| formula | space group | functional | elastic constant (C11) [GPa] | elastic constant (C12) [GPa] | elastic constant (C13) [GPa] | elastic constant (C33) [GPa] | elastic constant (C44) [GPa] | elastic constant (C66) [GPa] |
|---|---|---|---|---|---|---|---|---|
| Ca$_{2}$Pd$_{3}$AuAs$_{4}$ | P$\bar{4}$m2, no. 115 | r2SCAN meta-GGA | 121 | 74.6 | 89.3 | 141 | 24.3 | 15.7 |